Computed values

Q: What does PET-MAD-S 1.6 (machine-learned potential) give for lead(II) selenide (PbSe) (Cmcm) (remark: doubtful: it includes the strain energy of another functional's geometry)?
A: The energy relative to the rocksalt structure is 39.97 meV/atom.

Q: What does SevenNet-l3i5 (machine-learned potential) give for h-magnesia?
A: The energy relative to the rocksalt structure is 39.94 meV/atom.

Task: estimate the PET-OMat-S (machine-learned potential) result for orthorhombic germanium monotelluride (remark: doubtful: it includes the strain energy of another functional's geometry).
Answer: energy relative to the rocksalt structure -2.35 meV/atom

Q: What does r2SCAN give for orthorhombic germanium monosulfide (Pnma) (remark: doubtful: it includes the strain energy of another functional's geometry)?
A: The energy relative to the rocksalt structure is -109.8 meV/atom.

Q: What does SevenNet-l3i5 (machine-learned potential) give for zinc-blende niobium mononitride?
A: The energy relative to the rocksalt structure is 210.7 meV/atom.